Relaxed structures from a DFT study of the etch step (*O)3Si(OH) + HF(g) + NH3(g) → (*O)3SiF + H2O(g) + NH3(g) (HF replacing OH, with NH3 as the proton's relay) on amorphous SiO2 with 1.4 free OH per nm²

They can include metastable forms, forms that only their symmetry keeps from distorting, and reference structures, such as a clean host or a free molecule. Many lattices were held, and may come from another functional. Learned potentials proposed many of the starting structures, and made any amorphous part.

A slab (1 F, 12 H, 1 N, 58 O and 29 Si atoms), relaxed in r2SCAN+rVV10 with the first 34 atoms held:
101
Lattice="12.0481 0 0 -0.1842 12.0409 0 0 0 27.5" pbc="T T F"
H 6.495 8.504 6
H 1.397 2.37 6.221
H 5.891 4.253 6.189
H 11.44 11.547 6.235
O 0.269 11.591 6.618
O 0.771 2.226 6.933
O 8.161 3.645 7.092
H 10.633 4.226 7.212
Si 6.606 3.958 7.436
Si 6.571 8.685 7.449
Si 0.771 0.764 7.654
O 7.192 10.182 7.743
H 2.94 4.14 7.884
Si 9.444 3.98 8.027
O 5.941 2.668 8.148
O 7.549 7.546 8.092
O 5.076 8.57 8.086
O 2.237 0.405 8.21
O 6.488 5.182 8.481
O 9.145 0.083 8.704
O 11.695 0.874 8.784
O 9.067 5.368 8.81
O 3.884 10.753 8.875
O 9.703 2.679 8.951
Si 7.654 6.183 8.968
Si 7.948 10.878 9
Si 3.326 0.06 9.347
Si 10.2 1.178 9.301
Si 4.285 9.267 9.312
O 8.806 9.659 9.647
O 2.968 8.441 9.835
O 6.863 11.426 10.101
O 5.329 9.28 10.562
O 2.308 11.819 10.685
Si 2.976 4.292 9.355
O 3.063 5.886 9.521
Si 5.34 2.507 9.634
O 4.485 1.142 9.653
O 4.332 3.698 10.007
O 1.742 3.64 10.207
O 6.593 2.652 10.645
O 7.401 6.401 10.556
Si 2.867 7.041 10.604
O 10.473 1.081 10.87
O 1.411 6.802 11.283
Si 9.111 9.525 11.278
O 9.173 3.25 11.54
O 4.099 7.119 11.666
O 10.527 10.168 11.727
Si 7.075 11.623 11.681
O 8.123 0.938 11.839
Si 7.739 2.516 11.751
Si 1.375 3.319 11.767
O 9.022 7.993 11.784
Si 10.458 2.301 11.924
O 11.815 3.161 11.893
Si 7.739 7.012 12.02
Si 5.053 8.419 11.955
O 7.958 10.339 12.086
Si 2.035 0.292 12.164
O 2.1 1.932 12.232
O 6.457 7.879 12.514
O 0.318 11.912 12.501
O 5.798 11.927 12.644
O 1.804 4.624 12.68
Si 1.225 6.162 12.763
O 4.307 9.387 13.004
Si 11.341 10.757 13.009
O 7.221 2.955 13.19
O 8.056 5.903 13.158
O 10.202 1.599 13.339
O 2.829 11.64 13.259
O 11.767 6.094 13.366
O 0.227 9.545 13.552
O 1.959 7.294 13.702
Si 3.618 10.436 14.023
Si 9.341 0.517 14.236
O 10.272 11.33 14.152
Si 6.267 0.074 14.278
O 7.705 11.719 14.309
Si 1.211 8.581 14.412
Si 7.543 2.637 14.75
Si 8.258 5.699 14.773
O 2.475 9.56 14.871
O 4.86 11.17 14.865
O 6.263 1.569 14.996
Si 11.414 6.345 14.953
O 9.829 6.081 15.11
O 8.83 1.734 15.274
O 7.87 4.149 15.275
O 0.108 7.78 15.374
O 7.294 6.711 15.559
O 0.03 5.206 15.926
H 0.926 5.375 16.227
H 7.406 6.609 16.526
H 9.449 3.341 17.135
H 10.648 4.442 17.246
N 9.813 4.092 17.716
H 8.824 5.143 17.875
F 8.124 5.897 17.974
H 10.096 3.69 18.603

A slab (1 F, 12 H, 1 N, 58 O and 29 Si atoms), relaxed in r2SCAN+rVV10 with the first 34 atoms held:
101
Lattice="12.0481 0 0 -0.1842 12.0409 0 0 0 27.5" pbc="T T F"
H 6.495 8.504 6
H 1.397 2.37 6.221
H 5.891 4.253 6.189
H 11.44 11.547 6.235
O 0.269 11.591 6.618
O 0.771 2.226 6.933
O 8.161 3.645 7.092
H 10.633 4.226 7.212
Si 6.606 3.958 7.436
Si 6.571 8.685 7.449
Si 0.771 0.764 7.654
O 7.192 10.182 7.743
H 2.94 4.14 7.884
Si 9.444 3.98 8.027
O 5.941 2.668 8.148
O 7.549 7.546 8.092
O 5.076 8.57 8.086
O 2.237 0.405 8.21
O 6.488 5.182 8.481
O 9.145 0.083 8.704
O 11.695 0.874 8.784
O 9.067 5.368 8.81
O 3.884 10.753 8.875
O 9.703 2.679 8.951
Si 7.654 6.183 8.968
Si 7.948 10.878 9
Si 3.326 0.06 9.347
Si 10.2 1.178 9.301
Si 4.285 9.267 9.312
O 8.806 9.659 9.647
O 2.968 8.441 9.835
O 6.863 11.426 10.101
O 5.329 9.28 10.562
O 2.308 11.819 10.685
Si 2.984 4.307 9.356
O 3.089 5.899 9.506
Si 5.337 2.505 9.631
O 4.484 1.141 9.652
O 4.335 3.698 10.009
O 1.75 3.679 10.226
O 7.366 6.413 10.541
O 6.592 2.631 10.643
Si 2.859 7.038 10.604
O 10.475 1.087 10.873
O 1.403 6.766 11.261
Si 9.113 9.513 11.282
O 9.163 3.251 11.535
Si 7.739 2.504 11.744
O 4.104 7.118 11.656
O 10.531 10.143 11.75
Si 7.08 11.618 11.679
O 8.139 0.928 11.847
Si 1.368 3.355 11.78
O 9 7.981 11.782
Si 10.458 2.316 11.916
O 11.806 3.182 11.887
Si 7.721 6.996 12.006
Si 5.047 8.419 11.951
O 7.958 10.333 12.089
Si 2.033 0.303 12.162
O 2.078 1.948 12.233
O 6.445 7.864 12.54
O 0.323 11.9 12.504
O 5.805 11.937 12.64
O 1.753 4.645 12.733
Si 1.199 6.232 12.793
O 4.331 9.407 12.999
Si 11.359 10.734 13.027
O 7.999 5.832 13.095
O 7.212 2.931 13.185
O 10.209 1.633 13.348
O 2.851 11.669 13.251
O 11.806 6.231 13.483
O 2.053 7.38 13.607
O 0.236 9.552 13.617
Si 3.625 10.451 14.014
O 10.271 11.347 14.143
Si 9.343 0.526 14.211
Si 6.265 0.078 14.273
O 7.707 11.74 14.312
Si 1.266 8.568 14.432
Si 7.507 2.635 14.749
H 0.76 4.456 14.689
Si 8.333 5.637 14.694
O 9.899 5.781 14.948
O 2.513 9.591 14.878
O 4.874 11.173 14.865
O 6.25 1.564 15.01
Si 11.516 6.257 15.228
H 6.695 7.072 15.199
O 8.831 1.755 15.272
O 7.788 4.147 15.285
O 0.306 7.739 15.444
O 0.382 4.835 15.492
O 7.537 6.768 15.545
H 9.956 2.975 16.265
H 11.433 3.903 16.285
N 10.571 3.572 16.84
F 11.153 6.279 16.863
H 10.106 4.456 17.069
H 10.842 3.092 17.692

A slab (1 F, 12 H, 1 N, 58 O and 29 Si atoms), relaxed in r2SCAN+rVV10 with the first 34 atoms held:
101
Lattice="12.0481 0 0 -0.1842 12.0409 0 0 0 27.5" pbc="T T F"
H 6.495 8.504 6
H 1.397 2.37 6.221
H 5.891 4.253 6.189
H 11.44 11.547 6.235
O 0.269 11.591 6.618
O 0.771 2.226 6.933
O 8.161 3.645 7.092
H 10.633 4.226 7.212
Si 6.606 3.958 7.436
Si 6.571 8.685 7.449
Si 0.771 0.764 7.654
O 7.192 10.182 7.743
H 2.94 4.14 7.884
Si 9.444 3.98 8.027
O 5.941 2.668 8.148
O 7.549 7.546 8.092
O 5.076 8.57 8.086
O 2.237 0.405 8.21
O 6.488 5.182 8.481
O 9.145 0.083 8.704
O 11.695 0.874 8.784
O 9.067 5.368 8.81
O 3.884 10.753 8.875
O 9.703 2.679 8.951
Si 7.654 6.183 8.968
Si 7.948 10.878 9
Si 3.326 0.06 9.347
Si 10.2 1.178 9.301
Si 4.285 9.267 9.312
O 8.806 9.659 9.647
O 2.968 8.441 9.835
O 6.863 11.426 10.101
O 5.329 9.28 10.562
O 2.308 11.819 10.685
Si 2.987 4.307 9.356
O 3.094 5.898 9.504
Si 5.339 2.504 9.632
O 4.485 1.14 9.652
O 4.337 3.697 10.01
O 1.752 3.678 10.226
O 7.369 6.41 10.543
O 6.594 2.624 10.644
Si 2.864 7.037 10.603
O 10.47 1.084 10.873
O 1.408 6.763 11.26
Si 9.116 9.51 11.279
O 9.163 3.247 11.54
Si 7.737 2.501 11.75
O 4.11 7.116 11.653
O 10.536 10.139 11.741
Si 7.079 11.613 11.679
Si 1.369 3.353 11.779
O 9.003 7.979 11.783
O 8.136 0.925 11.863
Si 10.459 2.312 11.918
O 11.806 3.177 11.886
Si 7.718 6.998 12.007
Si 5.048 8.42 11.952
O 7.965 10.333 12.089
Si 2.034 0.302 12.163
O 2.079 1.947 12.233
O 6.455 7.885 12.531
O 0.323 11.899 12.503
O 5.803 11.928 12.64
O 1.752 4.642 12.733
Si 1.201 6.229 12.791
O 4.321 9.407 12.994
Si 11.36 10.73 13.02
O 7.992 5.849 13.109
O 7.209 2.934 13.189
O 10.213 1.625 13.349
O 2.849 11.668 13.254
O 11.806 6.23 13.475
O 2.051 7.377 13.608
O 0.235 9.549 13.612
Si 3.62 10.446 14.015
O 10.264 11.335 14.134
Si 9.338 0.516 14.203
Si 6.262 0.068 14.272
O 7.702 11.723 14.319
Si 1.263 8.564 14.43
Si 7.503 2.625 14.749
H 0.736 4.449 14.682
Si 8.309 5.622 14.708
O 9.88 5.817 14.923
O 2.506 9.591 14.879
O 4.871 11.163 14.866
O 6.247 1.554 15.007
Si 11.501 6.258 15.216
O 8.826 1.742 15.266
O 7.803 4.129 15.296
H 7.397 7.553 15.39
O 0.295 7.738 15.438
O 0.354 4.828 15.483
O 7.394 6.618 15.606
H 9.941 2.967 16.262
H 11.412 3.906 16.273
N 10.556 3.564 16.835
F 11.133 6.278 16.851
H 10.086 4.44 17.08
H 10.841 3.078 17.679

A slab (1 F, 12 H, 1 N, 58 O and 29 Si atoms), relaxed in r2SCAN+rVV10 with the first 34 atoms held:
101
Lattice="12.0481 0 0 -0.1842 12.0409 0 0 0 27.5" pbc="T T F"
H 6.495 8.504 6
H 1.397 2.37 6.221
H 5.891 4.253 6.189
H 11.44 11.547 6.235
O 0.269 11.591 6.618
O 0.771 2.226 6.933
O 8.161 3.645 7.092
H 10.633 4.226 7.212
Si 6.606 3.958 7.436
Si 6.571 8.685 7.449
Si 0.771 0.764 7.654
O 7.192 10.182 7.743
H 2.94 4.14 7.884
Si 9.444 3.98 8.027
O 5.941 2.668 8.148
O 7.549 7.546 8.092
O 5.076 8.57 8.086
O 2.237 0.405 8.21
O 6.488 5.182 8.481
O 9.145 0.083 8.704
O 11.695 0.874 8.784
O 9.067 5.368 8.81
O 3.884 10.753 8.875
O 9.703 2.679 8.951
Si 7.654 6.183 8.968
Si 7.948 10.878 9
Si 3.326 0.06 9.347
Si 10.2 1.178 9.301
Si 4.285 9.267 9.312
O 8.806 9.659 9.647
O 2.968 8.441 9.835
O 6.863 11.426 10.101
O 5.329 9.28 10.562
O 2.308 11.819 10.685
Si 2.974 4.299 9.36
O 3.041 5.892 9.546
Si 5.339 2.51 9.634
O 4.483 1.145 9.653
O 4.339 3.709 10.003
O 1.747 3.639 10.212
O 6.595 2.641 10.648
O 7.406 6.402 10.558
Si 2.852 7.051 10.628
O 10.455 1.064 10.866
O 1.411 6.822 11.342
Si 9.121 9.533 11.271
O 9.179 3.243 11.536
O 4.101 7.13 11.677
O 10.54 10.181 11.69
Si 7.072 11.624 11.681
Si 7.739 2.524 11.758
Si 1.382 3.331 11.779
O 9.031 8.004 11.785
O 8.112 0.941 11.879
Si 10.468 2.296 11.905
O 11.821 3.149 11.865
Si 7.759 7.01 12.018
Si 5.06 8.423 11.96
O 7.967 10.345 12.085
Si 2.04 0.313 12.159
O 2.122 1.948 12.23
O 6.469 7.87 12.527
O 0.313 11.958 12.483
O 5.795 11.922 12.645
O 1.813 4.633 12.686
Si 1.242 6.166 12.829
O 4.334 9.397 13.021
Si 11.363 10.77 12.967
O 7.232 3.001 13.191
O 8.118 5.911 13.157
O 2.84 11.655 13.247
O 10.217 1.559 13.309
O 11.805 6.085 13.477
O 0.299 9.582 13.456
O 1.975 7.316 13.749
Si 3.621 10.456 14.02
O 10.265 11.295 14.112
Si 9.331 0.479 14.2
Si 6.269 0.083 14.279
O 7.695 11.68 14.326
Si 1.216 8.625 14.401
H 10.88 2.813 14.537
Si 7.57 2.651 14.742
Si 8.295 5.695 14.779
O 11.321 3.571 14.932
O 2.481 9.599 14.874
O 4.862 11.186 14.872
O 6.287 1.582 14.981
Si 11.405 6.438 15.025
O 8.841 1.714 15.223
O 9.799 6.236 15.174
O 7.909 4.16 15.29
O 0.042 7.928 15.334
H 7.211 7.534 15.446
O 7.216 6.586 15.597
H 11.083 3.511 15.886
F 0.055 5.607 16.173
N 10.369 3.502 17.614
H 9.618 2.828 17.707
H 9.956 4.424 17.708
H 10.994 3.377 18.402

A slab (1 F, 12 H, 1 N, 58 O and 29 Si atoms), relaxed in r2SCAN+rVV10 with the first 34 atoms held:
101
Lattice="12.0481 0 0 -0.1842 12.0409 0 0 0 27.5" pbc="T T F"
H 6.495 8.504 6
H 1.397 2.37 6.221
H 5.891 4.253 6.189
H 11.44 11.547 6.235
O 0.269 11.591 6.618
O 0.771 2.226 6.933
O 8.161 3.645 7.092
H 10.633 4.226 7.212
Si 6.606 3.958 7.436
Si 6.571 8.685 7.449
Si 0.771 0.764 7.654
O 7.192 10.182 7.743
H 2.94 4.14 7.884
Si 9.444 3.98 8.027
O 5.941 2.668 8.148
O 7.549 7.546 8.092
O 5.076 8.57 8.086
O 2.237 0.405 8.21
O 6.488 5.182 8.481
O 9.145 0.083 8.704
O 11.695 0.874 8.784
O 9.067 5.368 8.81
O 3.884 10.753 8.875
O 9.703 2.679 8.951
Si 7.654 6.183 8.968
Si 7.948 10.878 9
Si 3.326 0.06 9.347
Si 10.2 1.178 9.301
Si 4.285 9.267 9.312
O 8.806 9.659 9.647
O 2.968 8.441 9.835
O 6.863 11.426 10.101
O 5.329 9.28 10.562
O 2.308 11.819 10.685
Si 2.978 4.292 9.354
O 3.084 5.886 9.521
Si 5.342 2.505 9.635
O 4.488 1.14 9.651
O 4.332 3.695 10.011
O 1.742 3.644 10.203
O 7.394 6.399 10.554
Si 2.851 7.04 10.598
O 6.591 2.654 10.651
O 10.465 1.079 10.869
O 1.386 6.79 11.246
Si 9.109 9.529 11.28
O 9.172 3.25 11.543
O 4.081 7.123 11.678
O 10.523 10.17 11.73
Si 7.07 11.625 11.682
O 8.116 0.94 11.846
Si 7.738 2.518 11.758
Si 1.369 3.327 11.765
O 9.012 7.996 11.787
Si 10.458 2.298 11.925
O 11.812 3.161 11.882
Si 7.739 7.007 12.016
Si 5.048 8.427 11.953
O 7.947 10.334 12.085
Si 2.029 0.298 12.163
O 2.102 1.941 12.227
O 6.439 7.849 12.521
O 0.31 11.924 12.493
O 5.791 11.93 12.642
O 1.792 4.643 12.666
Si 1.179 6.177 12.741
O 4.316 9.391 13.011
Si 11.341 10.763 13.012
O 8.06 5.884 13.145
O 7.22 2.969 13.196
O 10.204 1.591 13.333
O 11.724 6.124 13.333
O 2.825 11.641 13.255
H 4.256 5.952 13.622
O 1.938 7.322 13.641
O 0.236 9.566 13.555
Si 3.607 10.437 14.027
Si 9.34 0.515 14.236
O 10.264 11.326 14.15
Si 6.262 0.078 14.278
H 4.697 4.525 14.293
O 7.697 11.715 14.31
Si 1.201 8.575 14.416
N 4.477 5.494 14.503
Si 7.555 2.634 14.758
Si 8.301 5.677 14.752
H 5.318 5.935 14.877
O 2.477 9.552 14.867
O 4.854 11.175 14.863
O 6.259 1.578 14.99
Si 11.44 6.313 14.96
O 9.822 6.121 15.128
O 8.828 1.731 15.26
O 7.85 4.162 15.277
H 3.408 5.589 15.413
O 0.092 7.781 15.354
O 7.254 6.7 15.469
O 0.07 5.159 15.838
H 1.031 5.269 16.024
F 2.629 5.673 16.117
H 7.375 6.895 16.401

A slab (1 F, 12 H, 1 N, 58 O and 29 Si atoms), relaxed in r2SCAN+rVV10 with the first 34 atoms held:
101
Lattice="12.0481 0 0 -0.1842 12.0409 0 0 0 27.5" pbc="T T F"
H 6.495 8.504 6
H 1.397 2.37 6.221
H 5.891 4.253 6.189
H 11.44 11.547 6.235
O 0.269 11.591 6.618
O 0.771 2.226 6.933
O 8.161 3.645 7.092
H 10.633 4.226 7.212
Si 6.606 3.958 7.436
Si 6.571 8.685 7.449
Si 0.771 0.764 7.654
O 7.192 10.182 7.743
H 2.94 4.14 7.884
Si 9.444 3.98 8.027
O 5.941 2.668 8.148
O 7.549 7.546 8.092
O 5.076 8.57 8.086
O 2.237 0.405 8.21
O 6.488 5.182 8.481
O 9.145 0.083 8.704
O 11.695 0.874 8.784
O 9.067 5.368 8.81
O 3.884 10.753 8.875
O 9.703 2.679 8.951
Si 7.654 6.183 8.968
Si 7.948 10.878 9
Si 3.326 0.06 9.347
Si 10.2 1.178 9.301
Si 4.285 9.267 9.312
O 8.806 9.659 9.647
O 2.968 8.441 9.835
O 6.863 11.426 10.101
O 5.329 9.28 10.562
O 2.308 11.819 10.685
Si 2.984 4.294 9.355
O 3.092 5.887 9.522
Si 5.343 2.502 9.634
O 4.488 1.138 9.651
O 4.337 3.693 10.011
O 1.747 3.648 10.204
O 6.599 2.639 10.64
O 7.389 6.402 10.553
Si 2.855 7.039 10.6
O 10.46 1.076 10.87
O 1.389 6.787 11.243
Si 9.109 9.529 11.279
O 9.171 3.246 11.544
O 4.083 7.123 11.682
O 10.523 10.171 11.726
Si 7.068 11.622 11.683
Si 7.737 2.515 11.756
Si 1.371 3.33 11.765
O 9.011 7.996 11.787
O 8.116 0.936 11.866
Si 10.461 2.298 11.924
O 11.813 3.161 11.872
Si 7.74 7.004 12.014
Si 5.048 8.427 11.954
O 7.946 10.332 12.087
Si 2.027 0.3 12.162
O 2.103 1.943 12.226
O 6.443 7.853 12.528
O 0.305 11.931 12.489
O 5.787 11.924 12.64
O 1.786 4.645 12.67
Si 1.173 6.179 12.74
O 4.318 9.39 13.014
Si 11.338 10.769 13.008
O 8.067 5.885 13.141
O 7.201 2.979 13.183
O 10.216 1.593 13.336
O 11.716 6.129 13.326
O 2.822 11.64 13.253
O 1.928 7.326 13.64
O 0.238 9.578 13.551
H 4.245 6.017 13.788
Si 3.602 10.437 14.027
O 10.249 11.327 14.14
Si 9.329 0.523 14.226
Si 6.254 0.08 14.277
O 7.687 11.712 14.321
Si 1.194 8.579 14.416
H 4.562 4.582 14.509
Si 7.53 2.646 14.745
N 4.414 5.571 14.687
Si 8.282 5.68 14.76
O 2.473 9.552 14.867
O 4.85 11.172 14.864
O 6.241 1.584 14.976
Si 11.422 6.328 14.951
H 5.276 5.956 15.072
O 9.802 6.151 15.109
O 8.809 1.748 15.236
O 7.811 4.175 15.268
O 0.071 7.797 15.342
H 3.329 5.78 15.562
O 7.235 6.628 15.573
H 7.463 7.553 15.691
O 0.053 5.18 15.836
H 0.99 5.357 16.082
F 2.529 5.953 16.222

A slab (1 F, 12 H, 1 N, 58 O and 29 Si atoms), relaxed in r2SCAN+rVV10 with the first 34 atoms held:
101
Lattice="12.0481 0 0 -0.1842 12.0409 0 0 0 27.5" pbc="T T F"
H 6.495 8.504 6
H 1.397 2.37 6.221
H 5.891 4.253 6.189
H 11.44 11.547 6.235
O 0.269 11.591 6.618
O 0.771 2.226 6.933
O 8.161 3.645 7.092
H 10.633 4.226 7.212
Si 6.606 3.958 7.436
Si 6.571 8.685 7.449
Si 0.771 0.764 7.654
O 7.192 10.182 7.743
H 2.94 4.14 7.884
Si 9.444 3.98 8.027
O 5.941 2.668 8.148
O 7.549 7.546 8.092
O 5.076 8.57 8.086
O 2.237 0.405 8.21
O 6.488 5.182 8.481
O 9.145 0.083 8.704
O 11.695 0.874 8.784
O 9.067 5.368 8.81
O 3.884 10.753 8.875
O 9.703 2.679 8.951
Si 7.654 6.183 8.968
Si 7.948 10.878 9
Si 3.326 0.06 9.347
Si 10.2 1.178 9.301
Si 4.285 9.267 9.312
O 8.806 9.659 9.647
O 2.968 8.441 9.835
O 6.863 11.426 10.101
O 5.329 9.28 10.562
O 2.308 11.819 10.685
Si 2.978 4.291 9.354
O 3.089 5.884 9.511
Si 5.34 2.504 9.633
O 4.489 1.137 9.651
O 4.33 3.69 10.013
O 1.739 3.648 10.202
O 6.592 2.644 10.644
O 7.394 6.401 10.555
Si 2.871 7.036 10.593
O 10.456 1.076 10.871
O 1.407 6.795 11.245
Si 9.111 9.528 11.278
O 9.165 3.247 11.544
O 4.099 7.117 11.665
O 10.525 10.172 11.726
Si 7.068 11.62 11.682
Si 7.732 2.517 11.757
Si 1.361 3.321 11.762
O 9.018 7.997 11.785
O 8.108 0.938 11.864
Si 10.454 2.298 11.925
O 11.804 3.162 11.861
Si 7.744 7.006 12.016
Si 5.052 8.418 11.954
O 7.952 10.336 12.088
Si 2.024 0.298 12.161
O 2.111 1.94 12.214
O 6.456 7.868 12.526
O 0.308 11.919 12.492
O 5.785 11.917 12.641
O 1.8 4.636 12.662
Si 1.194 6.173 12.73
O 4.313 9.386 13.009
Si 11.334 10.766 13.013
O 7.197 2.973 13.187
O 8.078 5.897 13.151
O 10.196 1.596 13.335
O 11.723 6.123 13.286
O 2.822 11.644 13.259
O 0.217 9.561 13.565
O 1.936 7.307 13.66
Si 3.597 10.428 14.02
O 10.246 11.327 14.143
Si 9.328 0.523 14.231
Si 6.254 0.07 14.274
H 3.42 3.774 14.25
O 7.684 11.71 14.326
Si 1.185 8.565 14.413
Si 7.528 2.649 14.747
Si 8.286 5.681 14.771
F 0.782 2.742 14.895
Si 11.446 6.293 14.912
O 2.463 9.546 14.863
O 4.842 11.172 14.865
O 6.226 1.58 14.978
H 1.809 2.893 14.988
H 3.863 2.473 15.147
N 3.197 3.238 15.084
O 9.834 6.101 15.104
O 8.798 1.741 15.247
O 7.822 4.17 15.277
O 0.078 7.755 15.349
H 0.238 4.254 15.465
O 7.282 6.632 15.615
H 7.409 7.582 15.559
O 0.221 5.194 15.748
H 3.347 3.847 15.883

A slab (1 F, 12 H, 1 N, 58 O and 29 Si atoms), relaxed in r2SCAN+rVV10 with the first 34 atoms held:
101
Lattice="12.0481 0 0 -0.1842 12.0409 0 0 0 27.5" pbc="T T F"
H 6.495 8.504 6
H 1.397 2.37 6.221
H 5.891 4.253 6.189
H 11.44 11.547 6.235
O 0.269 11.591 6.618
O 0.771 2.226 6.933
O 8.161 3.645 7.092
H 10.633 4.226 7.212
Si 6.606 3.958 7.436
Si 6.571 8.685 7.449
Si 0.771 0.764 7.654
O 7.192 10.182 7.743
H 2.94 4.14 7.884
Si 9.444 3.98 8.027
O 5.941 2.668 8.148
O 7.549 7.546 8.092
O 5.076 8.57 8.086
O 2.237 0.405 8.21
O 6.488 5.182 8.481
O 9.145 0.083 8.704
O 11.695 0.874 8.784
O 9.067 5.368 8.81
O 3.884 10.753 8.875
O 9.703 2.679 8.951
Si 7.654 6.183 8.968
Si 7.948 10.878 9
Si 3.326 0.06 9.347
Si 10.2 1.178 9.301
Si 4.285 9.267 9.312
O 8.806 9.659 9.647
O 2.968 8.441 9.835
O 6.863 11.426 10.101
O 5.329 9.28 10.562
O 2.308 11.819 10.685
Si 2.976 4.292 9.354
O 3.063 5.885 9.519
Si 5.34 2.507 9.634
O 4.485 1.142 9.653
O 4.331 3.697 10.008
O 1.741 3.64 10.206
O 6.593 2.652 10.645
O 7.401 6.4 10.557
Si 2.868 7.04 10.602
O 10.473 1.082 10.87
O 1.412 6.803 11.281
Si 9.111 9.524 11.278
O 9.172 3.251 11.541
O 4.1 7.118 11.665
O 10.527 10.168 11.726
Si 7.075 11.623 11.68
O 8.123 0.938 11.838
Si 7.738 2.515 11.751
Si 1.374 3.32 11.767
O 9.022 7.993 11.785
Si 10.458 2.302 11.924
O 11.814 3.162 11.894
Si 7.739 7.012 12.022
Si 5.052 8.42 11.954
O 7.958 10.338 12.086
Si 2.034 0.293 12.163
O 2.099 1.933 12.231
O 6.457 7.88 12.515
O 0.317 11.912 12.5
O 5.798 11.927 12.643
O 1.804 4.624 12.679
Si 1.226 6.162 12.761
O 4.302 9.389 12.999
Si 11.341 10.756 13.008
O 7.219 2.95 13.191
O 8.054 5.905 13.164
O 10.201 1.599 13.339
O 2.828 11.642 13.259
O 11.767 6.096 13.361
O 0.227 9.544 13.55
O 1.96 7.294 13.701
Si 3.616 10.436 14.021
Si 9.341 0.516 14.236
O 10.272 11.329 14.151
Si 6.267 0.073 14.278
O 7.704 11.718 14.308
Si 1.211 8.58 14.411
Si 7.543 2.634 14.751
Si 8.262 5.694 14.776
Si 11.418 6.342 14.949
O 2.474 9.56 14.87
O 4.859 11.169 14.863
O 6.264 1.566 14.998
O 9.834 6.072 15.109
O 8.831 1.731 15.275
O 7.871 4.145 15.275
O 0.108 7.778 15.372
O 7.304 6.705 15.574
O 0.041 5.202 15.917
H 0.935 5.376 16.221
H 7.412 6.585 16.54
H 9.484 3.289 17.117
H 10.666 4.409 17.219
N 9.842 4.045 17.696
H 8.84 5.087 17.867
F 8.136 5.835 17.973
H 10.14 3.645 18.579
